DFT results

| crystal | system | theory | remark | log stability constant (log₁₀ K) at 25 °C |
|---|---|---|---|---|
| displacement of 2 H2O from [Co(H2O)6]²⁺(aq) by C2H6O2(aq) to form [Co(C2H6O2)(H2O)4]²⁺(aq) | ligand, in any protonation state: ethylene glycol | PBE0-D3(BJ)/SMD//B3LYP-D4 with no outer waters | the same calculation in ωB97M-V/SMD missed its lab check; the method's mean absolute error on like measurements is 8.8 log units | 0.4 |